DFT results

We ran the study of adsorption in HSE06+D4 (starting from r2SCAN's structures) on a (001)-oriented surface of Sr$_3$Ga$_2$O$_6$ (#139) and found that its adsorption energy of F by HSE06+D4 is 1.39 eV. When ordered Mg$_{0.5}$Zn$_{0.5}$S (#122) is calculated with DFT-r2SCAN, the calculated band gap is 3.39 eV. We ran DFT-PBEsol on a (10$\bar{1}$1)-oriented surface of Y$_2$Co$_3$Si (#166) (no spin) and found that its surface energy is 1.74 J/m2. We ran DFT-r2SCAN on BaNi$_4$TlAs$_4$ (#65) and found that its net magnetic moment is 0.00 μB/atom.